Calculated properties

When a free-standing (001) slab of polar orthorhombic (Pca21) Hf₀.₅Zr₀.₅O₂ with 6 cation layers (slab with 2 HF taken up per side in a 26 Å² cell, c as the polar axis, Hf planes alternating with Zr planes, positive/negative faces defined as cut) is calculated with one-shot HSE06 on r2SCAN+rVV10 orbitals and geometries (remark: not checked against measurements; the film left that phase as it relaxed, and what it became depends on the search), the surface excess energy per unit area relative to the parent crystal and gaseous HF at 0 K, averaged over both sides is -1.086 J/m^2 and the relative energy (references: bulk monoclinic P21/c and free HF, 0 K) is -231.9 meV per cation.
When an unsupported 8-cation-layer HfO₂ (110) slab cleaved from the cubic Fm-3m phase (before adsorption) is calculated with r2SCAN on r2SCAN+rVV10 geometries (remark: not checked against measurements; the film left that phase as it relaxed, and what it became depends on the search), the surface excess energy per unit area relative to the parent crystal, averaged over both sides is 1.342 J/m^2, the E − E(bulk monoclinic P21/c) is 609.3 meV per cation and the abs. face-to-face vacuum-level offset is 0.00 eV.